Calculated properties

formula & system & theory & remark & result \\
\hline
•Si≡Si3 defect near the HfSiO$_4$/Si(001) interface & 0.5 Å into the Si from interface 2, the lower (001) face of Si against HfSiO4, total charge 0, reaction: Si-H + H′2 → Si-H′ + HH′ & hybrid DFT (HSE06) & one path at one site in one model; this method missed its lab check & energy of the initial state relative to the neutral passivated site alone and H2 in the gas 0.24 eV; energy of the transition state relative to the neutral passivated site alone and H2 in the gas 2.68 eV; energy of the final state relative to the neutral passivated site alone and H2 in the gas 0.20 eV \\
Ga dangling bond with two As and one O back-bond near the Al$_2$O$_3$/Ga-terminated GaAs(001) interface & 0.8 Å into the GaAs from interface 1, the upper cation-terminated (001) face of GaAs against Al2O3, total charge 0, reaction: among the atoms of Ga-H + H′2, a step that breaks Al-H and H-H and forms Ga-H and H-H & DFT (r2SCAN) & one path at one site in one model; the start was held apart, and is no minimum; not checked against measurements & energy of the initial state relative to the neutral passivated site alone and H2 in the gas 1.67 eV \\